Simulation summary

When LiBa2AgP2 (P-6m2) is calculated with DFT (LDA), the enthalpy of formation is -0.88 eV/atom.
When AlScCu2Se4 (I-42m) (biaxially strained by +1.5% in the (001) plane) is calculated with DFT (r2SCAN), the total (electronic + ionic) dielectric constant is 10.2.